{"formula": "orthorhombic Pd8InGa2", "sg": "Immm, orthorhombic", "case": "(001) face, 6.1 Å slab", "xc": "PBEsol", "electronic DOS in a window of about ±0.2 eV centered on the Fermi energy [states/eV per atom]": 0.670}
{"formula": "orthorhombic Ni8ZnSi2", "sg": "Immm, orthorhombic", "xc": "PBEsol", "electronic DOS in a window of about ±0.4 eV centered on the Fermi energy [states/eV per atom]": 0.825, "Hill shear modulus [GPa]": 79.17, "Hill-averaged Young's modulus [GPa]": 210.7, "VRH Poisson's ratio": 0.331, "aggregate compressional wave velocity VP [km/s]": 6.185, "transverse acoustic velocity vT in polycrystalline form [km/s]": 3.112}
{"formula": "tetragonal CoPdSi", "sg": "P4/nmm, tetragonal", "xc": "PBEsol+DMFT", "maximum PM-phase persistent d-shell moment [μ_B]": 0.221, "largest instantaneous d-shell magnetic moment [μ_B]": 1.357, "QP mass enhancement": 1.413}
{"formula": "Ta7BiGa4C4", "sg": "Cm", "case": "close pair", "xc": "HSE06", "remark": "doubtful: it includes the strain energy of another functional's geometry", "pair binding energy (negative = bound) [eV]": -1.710}
{"formula": "tetragonal AgAl8", "sg": "I4/mmm, tetragonal", "case": "(101) face, 10.9 Å slab", "xc": "PBEsol", "E_vac − EF [eV]": 4.2}
{"formula": "tetragonal Au2Al", "sg": "I41/amd, tetragonal", "case": "(001) face, 11.4 Å slab", "xc": "r²SCAN", "electronic DOS in a window of about ±0.2 eV centered on the Fermi energy [states/eV per atom]": 0.273}
{"formula": "tetragonal SrScSn", "sg": "P4/nmm, tetragonal", "case": "(100) face, 11.9 Å slab", "xc": "r²SCAN", "electronic DOS in a window of about ±0.2 eV centered on the Fermi energy [states/eV per atom]": 1.312}
{"formula": "ScAgSe2", "sg": "P-3m1", "lab value": "ScAgSe2 (orthorhombic, AgErSe2 type, P212121): density = 5.33 g/cm³ (X-ray density)", "xc": "r²SCAN", "unit-cell parameter a [Å]": 3.900, "cell parameter along the c axis [Å]": 6.626, "density [g/cm3]": 5.913, "mean NN distance [Å]": 2.762, "Ag–neighbour distance averaged over the 6 closest atoms [Å]": 2.867}
{"formula": "Mg5Zn", "sg": "P4/mmm", "xc": "rev-vdW-DF2", "remark": "doubtful: it includes the strain energy of another functional's geometry", "formation enthalpy [eV/atom]": 0.0}
{"formula": "rhombohedral Ti3ZnN", "sg": "R-3m, rhombohedral", "xc": "SG4", "electronic DOS in a window of about ±0.4 eV centered on the Fermi energy [states/eV per atom]": 0.710}
{"formula": "tetragonal VRh2Ga", "sg": "P4/mmm, tetragonal", "xc": "HSE06", "theoretical band gap Eg [eV]": 0.0}
{"formula": "trigonal Sc3In3Al2N8", "sg": "P3m1, trigonal", "case": "neutral indium-on-aluminum antisite defect (site 2 of 2), 32-atom supercell, referenced to the pure elements", "xc": "MACE-MPA-0+D3(BJ) (machine-learned potential)", "E_f [eV]": 3.1}
{"formula": "tetragonal Ba2As", "sg": "I4/mmm, tetragonal", "case": "lead-for-arsenic substitution, site fraction 1/10", "xc": "HISS", "electronic DOS in a window of about ±0.4 eV centered on the Fermi energy [states/eV per atom]": 0.361}
{"formula": "monoclinic Na2MgIrO4", "sg": "P2/m, monoclinic", "xc": "PBEsol", "electronic DOS in a window of about ±0.4 eV centered on the Fermi energy [states/eV per atom]": 0.452, "spin polarisation near the Fermi level [%]": -21.20, "highest spin moment of any atom [μ_B]": 0.329}
{"formula": "monoclinic Ti16Nb4C15N", "sg": "Cm, monoclinic", "xc": "PBEsol", "electronic DOS in a window of about ±0.4 eV centered on the Fermi energy [states/eV per atom]": 0.378}
{"formula": "Ti3Nb2Ru6Al", "sg": "Pmm2", "case": "neutral Al-on-Nb antisite (site 2 of 2), 24-atom cell, from the pure elements", "xc": "PBEsol", "E_f [eV]": -1.4}
{"formula": "rhombohedral VMo6", "sg": "R-3m, rhombohedral", "case": "(10-11) face, 7.5 Å slab", "xc": "HSE06", "theoretical band gap Eg [eV]": 0.0}
{"formula": "trigonal Ta4MoSi3C8", "sg": "P3m1, trigonal", "case": "nitrogen-for-carbon substitution (site 4 of 8), site fraction 1/24", "xc": "HSE06", "electronic DOS in a window of about ±0.4 eV centered on the Fermi energy [states/eV per atom]": 0.347}
{"formula": "orthorhombic CoNi5", "sg": "Amm2, orthorhombic", "case": "aluminum-for-nickel substitution (site 5 of 5), site fraction 1/30", "xc": "PBEsol", "electronic DOS in a window of about ±0.4 eV centered on the Fermi energy [states/eV per atom]": 1.357, "spin polarisation near the Fermi level [%]": -67.92, "highest spin moment of any atom [μ_B]": 1.787}
{"formula": "tetragonal La2Pd4AgGa3", "sg": "P-4m2, tetragonal", "xc": "HSE06", "theoretical band gap Eg [eV]": 0.0}
{"formula": "trigonal Au3Cu5Sn8", "sg": "P3m1, trigonal", "case": "neutral missing copper atom (site 4 of 5), 48 atoms per supercell", "xc": "r²SCAN", "electronic DOS in a window of about ±0.4 eV centered on the Fermi energy [states/eV per atom]": 0.336}
{"formula": "monoclinic cesium tetrafluoroantimonate(III) (CsSbF4)", "sg": "C2, monoclinic", "case": "(100) face, 7.5 Å slab", "xc": "LDA", "VBM depth below vacuum [eV]": 6.9}
{"formula": "Sr8SnPbO12", "sg": "R-3", "xc": "r²SCAN", "remark": "doubtful", "hole effective mass (harmonic mean over directions) [m0]": 2.667}
{"formula": "monoclinic AuIn8Bi2", "sg": "C2/m, monoclinic", "xc": "PBEsol", "electronic DOS in a window of about ±0.4 eV centered on the Fermi energy [states/eV per atom]": 0.406}
{"formula": "orthorhombic ScRh6Ga5", "sg": "Cmmm, orthorhombic", "xc": "PBEsol", "remark": "without LO-TO splitting", "highest Γ-point phonon frequency [cm⁻¹]": 296}
{"formula": "trigonal BaVAsO6", "sg": "P312, trigonal", "case": "(11-20) face, 10.0 Å slab", "xc": "PBEsol", "CBM depth below vacuum [eV]": 5.1}
{"formula": "trigonal InAl5As3Sb3", "sg": "P3m1, trigonal", "case": "sulfur-for-antimony substitution (site 3 of 3), site fraction 1/9", "xc": "LDA", "theoretical highest occupied to lowest unoccupied eigenvalue gap [eV]": 0.000}
{"formula": "monoclinic K2HSBr", "sg": "P21/m, monoclinic", "case": "rubidium-for-potassium substitution (7-fold site), site fraction 1/12", "xc": "DD-r2SCANH", "theoretical width of the largest electronic gap close to EF [eV]": 6.536, "theoretical highest occupied to lowest unoccupied eigenvalue gap [eV]": 6.536}
{"formula": "tetragonal Ti3Ge", "sg": "I4/mmm, tetragonal", "case": "bismuth-for-germanium substitution, site fraction 1/9", "xc": "HISS", "electronic DOS in a window of about ±0.4 eV centered on the Fermi energy [states/eV per atom]": 0.597}
{"formula": "trigonal YMn2O6", "sg": "P-31m, trigonal", "xc": "PBEsol+DMFT", "maximum PM-phase persistent d-shell moment [μ_B]": 2.476, "largest instantaneous d-shell magnetic moment [μ_B]": 2.823}
{"formula": "rhombohedral Mg3ZnC4N8", "sg": "R-3m, rhombohedral", "xc": "RPA@r2SCAN", "mixing enthalpy with respect to R-3m MgCN2 and R-3m ZnCN2 [meV per atom]": 3.472}
{"formula": "orthorhombic MoIn2SbO8", "sg": "Cmmm, orthorhombic", "case": "neutral missing oxygen atom (next to 1 Mo), 24 atoms per supercell", "xc": "optPBE-vdW", "remark": "not the ground state", "theoretical highest occupied to lowest unoccupied eigenvalue gap [eV]": 0.000}